SrAg2AlSi (Imm2)
functional: r²SCAN
density of electronic states at εF: 0.39 per eV per atom

Pd2TiIn (P63/mmc)
functional: r²SCAN
density of electronic states at εF: 0.31 per eV per atom

Y₃C₂Sb (No. 194)
functional: r²SCAN
density of electronic states at εF: 0.54 per eV per atom

FeNiPt2 (P4/mmm)
functional: r²SCAN
density of electronic states at εF: 0.54 per eV per atom

Ca₃Pd₄P₄ (No. 47)
functional: r²SCAN
density of electronic states at εF: 0.29 per eV per atom

Mn₂ZnGa (No. 139)
functional: r²SCAN
density of electronic states at εF: 0.46 per eV per atom

Ba₈PdZn₂ (No. 12)
functional: r²SCAN
density of electronic states at εF: 0.84 per eV per atom

ordered TaW₀.₈Mo₀.₂ (No. 123)
functional: r²SCAN
density of electronic states at εF: 0.74 per eV per atom

HfZrBiP (No. 164)
functional: r²SCAN
density of electronic states at εF: 0.25 per eV per atom

Au₈Ga₂Sn (No. 12)
functional: r²SCAN
density of electronic states at εF: 0.35 per eV per atom

TiNiRuRh (No. 47)
functional: r²SCAN
density of electronic states at εF: 0.89 per eV per atom

ScZrAl₂ (No. 38)
functional: r²SCAN
density of electronic states at εF: 0.71 per eV per atom

La2Cu4InGa3 (P-4m2)
functional: r²SCAN
density of electronic states at εF: 0.56 per eV per atom

Ba₆Ga₃O (No. 4)
functional: r²SCAN
density of electronic states at εF: 0.30 per eV per atom

Ba2YS3 (P-3m1)
functional: r2SCAN+rVV10
density of electronic states at εF: 0.27 per eV per atom

Fe₂CoPt₉ (No. 123)
functional: r²SCAN
density of electronic states at εF: 0.77 per eV per atom